Computed values

We ran the study of a defect in HSE06 (with r²SCAN's lattice and size correction) on interstitial H (H_i) in BaSm5Al3Si9ON20 (P1, triclinic) (remark: 4f levels left out) and found that its E_A − E_VBM of the defect (HSE06) is 1.98 eV, its HSE06 ionization energy of the deepest defect level, measured from the nearer band edge is 1.98 eV, its H_i donor depth below the CBM, calculated with the HSE06 hybrid functional is 2.06 eV and its HSE06 formation energy of H_i⁺ at the VBM (H2 gas reference) is -0.56 eV.

We ran r²SCAN+rVV10 on BaBe2Si2O7 (Pmn2_1, orthorhombic) and found that its crystallographic density D_x is 4.07 g/cc, its decomposition energy ΔE_d (compound minus competing phases) is -45 meV atom⁻¹ and its crystal binding energy relative to isolated atoms is 6.51 eV atom⁻¹. Experimentally, BaBe2Si2O7 (barylite, Pna21) has a density of 4.038 g/cm³ (calculated from X-ray cell).

When the LaNi2Ga5 (103) surface (Immm, orthorhombic) is calculated with PET-MAD, on structures that it relaxed and DFT didn't (remark: on (103), S next to La, H to La and Ni), the energy barrier for H2S(ads) dissociation from a machine learning force field (MLFF), with structures optimised by the same model is 0.32 eV and the MLIP transition-state energy for H2S dissociation on MLIP-relaxed structures is -0.62 eV.

When ScTaN2 (P6_3/mmc, hexagonal) is calculated with r²SCAN+rVV10, the magnetization M is 0.00 μ_B/atom.

When ordered AgHg0.125Zn1.875BO4 (I-4, tetragonal) is calculated with r²SCANh, the calculated fundamental gap including spin–orbit effects is 1.64 eV, the crystallographic density D_x is 6.56 g/cc and the decomposition energy ΔE_d (compound minus competing phases) is 51 meV atom⁻¹.

When the (130) surface of Ti4N5 (I4/m) is calculated with r2SCAN, the workfunction is 3.71 eV.

When YSb3Se6 (P21/m) is calculated with r²SCAN+rVV10, the crystallographic density D_x is 5.73 g/cc, the decomposition energy ΔE_d (compound minus competing phases) is 46 meV atom⁻¹ and the crystal binding energy relative to isolated atoms is 3.61 eV atom⁻¹.

When Ag2BeGeS4 (I-4, tetragonal) is calculated with HSE06, the calculated min. direct gap is 2.69 eV.

When LaPtGa2 (Cmcm, orthorhombic) is calculated with r2SCAN, the formation energy per atom is -0.97 eV atom⁻¹.

When Mo2GaB (P63/mmc) is calculated with r2SCAN, the atomic volume is 13.5 Å³ per atom.

When the Au2Ga2Sb (10-12) surface (P6_3/mmc, hexagonal) is calculated with r2SCAN, the workfunction is 4.44 eV.

We ran r²SCANh on BiCoO(AsO4) (P-1, triclinic) and found that its largest atom-resolved magnetic moment is 2.59 Bohr magnetons, its saturation magnetic polarisation J_s is 0.00 T and its min(E_non-FM) − E_FM is -4 meV per magnetic atom.

We ran HSE06 on AgC6F5 (Cmcm) and found that its calculated min. direct gap is 4.52 eV and its calculated fundamental gap including spin–orbit effects is 3.98 eV.

We ran the Wannier-Mott model (on r²SCAN's masses and permittivity) on ordered GeSe0.875S0.125 (P-1, triclinic) (remark: by the Wannier-Mott model) and found that its calculated electron–hole binding energy counted in the optical gap E_opt is 0.02 eV.

When MgPd4Cu (Cmmm, orthorhombic) is calculated with r2SCAN, the crystallographic density D_x is 9.83 g/cc, the decomposition energy ΔE_d (compound minus competing phases) is 22 meV atom⁻¹, the crystal binding energy relative to isolated atoms is 4.00 eV atom⁻¹ and the electronic density of states at the Fermi level N(E_F) is 0.42 per eV per atom.

We ran r2SCAN on Fe2Ni3 (C2/m) and found that its atomic volume is 11.1 Å³ per atom.